HSE06 hybrid DFT predicts that BaSrCaTcO6 (I-4, tetragonal) (remark: doubtful: it includes the strain energy of another functional's geometry) has a mixing enthalpy with respect to I4/m Ba2CaTcO6 and I4/m Sr2CaTcO6 of 8.606 meV/atom.